rVV10+U gives cubic Sr2TiFeO6 (space group Fm-3m, #225) a density of states within about 0.4 eV of the Fermi energy of 0.248 states/eV per atom, a spin polarization near the Fermi level of 54.06 % and a largest atomic spin magnetic moment of 3.749 μB.

GFN1-xTB (tight binding) gives rhombohedral SiGe7 (space group R3, #146) a density of states within about 0.4 eV of the Fermi energy of 0.195 states/eV per atom and an alloy formation energy referenced to the Ia-3 phases of silicon and germanium of -23.03 meV per atom.

r2SCAN meta-GGA gives W substituting for Ta in AlB2-type TaB2 (space group P6/mmm, #191) (substitution level 1/8) a density of states within about 0.4 eV of the Fermi energy of 0.299 states/eV per atom.

r2SCAN meta-GGA predicts that monoclinic Ta3SiGe5 (space group C2, #5) has a density of states within about 0.4 eV of the Fermi energy of 0.296 states/eV per atom.

DFT (PBE) predicts that a neutral vacant vanadium site (15-fold site) in hexagonal V5Si3 (calculated in a cell of 32 atoms) has a density of states within about 0.4 eV of the Fermi energy of 0.814 states/eV per atom.

PBE+D3(BJ) predicts that monoclinic Ta2W2S5Se3 (space group Cm, #8) (remark: doubtful) has a density of states within about 0.4 eV of the Fermi energy of 0.445 states/eV per atom.

r²SCAN+rVV10 predicts that orthorhombic AgPAsI (space group Pmm2, #25) has a density of states within about 0.4 eV of the Fermi energy of 0.332 states/eV per atom.

DFT (PBEsol) gives Pt2GeSi (space group Cm) a density of states within about 0.4 eV of the Fermi energy of 0.253 states/eV per atom.

DFT (PBEsol) gives a neutral Ag vacancy (next to 1 Bi, 3 In and 10 Li) in Li4Ag2InBi (space group R3m) (32-atom cell) a density of states within about 0.4 eV of the Fermi energy of 0.270 states/eV per atom.

DFT (PBEsol) predicts that tetragonal Zr2Ga (space group I4/mcm, #140) has a density of states within about 0.4 eV of the Fermi energy of 0.976 states/eV per atom.

r2SCAN meta-GGA predicts that Al substituting for Ga (site 2 of 2) in tetragonal ZrGa3 (space group I4/mmm, #139) (doped with 16.7% aluminum) has a density of states within about 0.4 eV of the Fermi energy of 0.285 states/eV per atom.

rev-vdW-DF2 gives Sb substituting for Te (site 1 of 3) in MoVSeTe3 (space group P3m1) (1 in 12) a density of states within about 0.4 eV of the Fermi energy of 0.581 states/eV per atom, a spin polarization near the Fermi level of -14.15 %, a total magnetic moment per cell of 3.12 μB and a largest atomic spin magnetic moment of 0.782 μB.

r²SCAN+rVV10 gives trigonal TaWS3Se (space group P3m1, #156) a density of states within about 0.4 eV of the Fermi energy of 0.362 states/eV per atom.

r2SCAN meta-GGA gives a neutral vacant S site (site 1 of 3) in trigonal Zr2S3Se (space group P3m1, #156) (calculated in a cell of 24 atoms) a density of states within about 0.4 eV of the Fermi energy of 0.256 states/eV per atom.

DFT (PBE) gives a neutral vacant Fe site in CsCl-type CoFe (calculated in a cell of 32 atoms) a density of states within about 0.4 eV of the Fermi energy of 0.562 states/eV per atom, a spin polarization near the Fermi level of -47.08 %, a total magnetic moment per cell of 69.65 μB and a largest atomic spin magnetic moment of 2.840 μB.

GFN1-xTB (tight binding) predicts that monoclinic SiC (space group Cm, #8) has a density of states within about 0.4 eV of the Fermi energy of 0.130 states/eV per atom.

r2SCAN meta-GGA predicts that tetragonal VCo3N (space group P4/mmm, #123) has a density of states within about 0.4 eV of the Fermi energy of 0.870 states/eV per atom, a spin polarization near the Fermi level of 0.03 % and a largest atomic spin magnetic moment of 1.734 μB.

rVV10 gives monoclinic Sn4S3Se2Te3 (space group Pm, #6) a density of states within about 0.4 eV of the Fermi energy of 0.298 states/eV per atom.

WC gives hexagonal LiCdSn (space group P63/mmc, #194) a density of states within about 0.4 eV of the Fermi energy of 0.370 states/eV per atom.

r2SCAN meta-GGA gives Cl substituting for S in monoclinic WMo3STe7 (space group Pm, #6) (substitution level 1/4) a density of states within about 0.4 eV of the Fermi energy of 0.295 states/eV per atom.

DFT (PBEsol) gives hexagonal W2CSi (space group P-6m2, #187) a density of states within about 0.4 eV of the Fermi energy of 0.385 states/eV per atom.

r2SCAN meta-GGA gives the (110) facet of alpha-WB (space group I41/amd, #141) (4.4 Å thick) a density of states within about 0.4 eV of the Fermi energy of 0.412 states/eV per atom.

DFT (PBEsol) predicts that CsCl-type LiHg (space group Pm-3m) has a density of states within about 0.4 eV of the Fermi energy of 0.312 states/eV per atom.

DFT-LDA gives Au substituting for Cu (site 4 of 4) in tetragonal Pt2NiCu9 (space group P4/mmm, #123) (doped with 11.1% gold) (remark: doubtful) a density of states within about 0.4 eV of the Fermi energy of 0.449 states/eV per atom.